First-principles data

When orthorhombic SiGe (Ama2, orthorhombic) is calculated with PET-MAD-S 1.6 (machine-learned potential), the energy of formation is 0.00 eV/atom.
We ran r²SCAN+rVV10 on monoclinic ZnMg₄O₅ (100) (C2/m, monoclinic) (17.2 Å slab) and found that its ionization energy is 4.43 eV.
We ran WC on the (110) surface of B2 CoAl (Pm-3m) (22.2 Å film) and found that its density of states within about 0.2 eV of the Fermi level is 0.491 states/eV per atom.
We ran PBE0@PBE on rhombohedral LaRbCl₄ (112̄0) (R3̄m, rhombohedral) (10.2 Å slab) (remark: doubtful) and found that its calculated smallest direct gap is 8.348 eV.
When Zintl phase InNa (001) (7.4 Å slab) is calculated with PBE, the calculated band gap is 0.00 eV.
We ran PBE on Cd_Bi (site 2 of 2) in rhombohedral TiBi₂MgS₆ (R3, rhombohedral) (substitution level 1/6) (remark: doubtful) and found that its net spin moment of the cell is 0.002 μB and its largest spin moment on one atom is 0.000 μB.
We ran PBE on a slab cut parallel to the (112̄0) plane of AlCaSi (≈10-Å-thick layer with the outermost Ca substituted by Sr, indices in the ordered crystal's lattice basis) and found that its density of states within about 0.2 eV of the Fermi level is 0.430 states/eV per atom.
We ran MACE-MPA-0 (machine-learned potential) on tetragonal PbSnSe₂ (P4/mmm, tetragonal) (remark: doubtful: the cell and its end members may not have kept one structure) and found that its energy of mixing from PbSe and SnSe in the Fm-3m structure is 5.680 meV/atom.
We ran HSEsol on Bi substituting for Se (site 3 of 3) in a sheet of Sb4Se3Te3 (1 in 6) (remark: doubtful) and found that its work function is 5.18 eV.
When the (001) face of krutaite (CuSe₂) (9.1 Å slab) is calculated with PBEsol, the density of states within about 0.2 eV of the Fermi level is 0.665 states/eV per atom.
When the (110) surface of gamma-CuBr (F-43m) (8.1 Å film) is calculated with LDA (remark: doubtful: this method may have relaxed the cell to another structure than the given one), the ionization energy is 5.53 eV.
When Ti_Ta in cubic TaKO₃ (Pm3̄m, cubic) (substitution level 1/8) is calculated with PBEsol, the substitution energy is 2.10 eV.
When triclinic Al₄Mg (P1̄, triclinic) is calculated with EAM (force field) (remark: doubtful), the volume is 17.4 Å³/atom.
We ran PBE on neutral Vac_As in CuPt-ordered Ga₂PAs (28-atom host supercell) (remark: doubtful) and found that its net spin moment of the cell is 0.363 μB and its largest spin moment on one atom is 0.030 μB.
When monoclinic HfAgRbTe₃ (001) (P2₁/m, monoclinic) (10.0 Å slab) is calculated with MACE-MPA-0+D3(BJ) (machine-learned potential), the surface energy is 0.43 J/m2.
We ran PBEsol on rhombohedral Hf₄CN₃ (112̄0) (R3̄m, rhombohedral) (8.0 Å slab) and found that its work function is 3.41 eV.
We ran LDA on triclinic Zr₂TiHfO₈ (P1, triclinic) (remark: doubtful: it includes the strain energy of another functional's geometry) and found that its energy of mixing from HfZrO4 and TiZrO4 in the Pc structure is 17.22 meV/atom.
We ran MACE-MPA-0 (machine-learned potential) on trigonal SnPb₂S₂Se (112̄0) (P3m1, trigonal) (8.5 Å slab) and found that its surface energy is 0.16 J/m2.
When tetragonal VTiO₄ (100) (I4̄m2, tetragonal) (7.5 Å slab) is calculated with HSE03, the largest spin moment on one atom is 0.777 μB.
When rutile RuO₂ (001) (7.7 Å slab) is calculated with optB88-vdW, the work function is 4.71 eV. Experiment gives RuO2 (P42/mnm) a work function of 5 eV.
We ran PBEsol on β-FeB (001) (Pnma, orthorhombic) (5.9 Å slab) and found that its density of states within about 0.2 eV of the Fermi level is 0.606 states/eV per atom, its spin polarisation near the Fermi level is -50.19 % and its largest spin moment on one atom is 1.944 μB.
We ran LDA on a neutral Al vacancy (site 2 of 2) in GaAl2BAs4 (Cm) (32-atom cell) (remark: doubtful: the moment doesn't fit the electron count, so bands are partly filled on this k-mesh) and found that its net spin moment of the cell is 0.815 μB and its largest spin moment on one atom is 0.199 μB.
We ran PBE on β-HfNBr (R3̄m, rhombohedral) and found that its calculated band gap is 1.81 eV.
When As substituting for Ge in B20 CoGe (P213) (1 in 16) is calculated with PBE, the lattice constant a is 4.640 Å, the mean distance from the doped site to its 13 nearest neighbours is 2.671 Å and the change in volume per atom is 0.233 %.